Computed values

Formula, Space group, System, Theory, Result
Zr2Ru2Ir3Rh, Fmmm, -, DFT-r2SCAN, formation energy per atom -0.6 eV atom⁻¹
Cd5ZnTe6, P31m, "(10-10) surface plane, 13.6-Å-thick slab", HSEsol, calculated minimum direct energy gap 2.095 eV
Ga5Al3As8, P-4m2, "substitutional Bi on the As site (BiAs) (next to 1 Al and 3 Ga), substitution level 1/32", DFT-HSE06, calculated largest Eg near the Fermi energy 1.677 eV; calculated energy of the lowest unoccupied state relative to the highest occupied state 1.677 eV
Cu2MoCl6, R3, "sheet, 1 layer", MS0, calculated band-gap energy 0.0 eV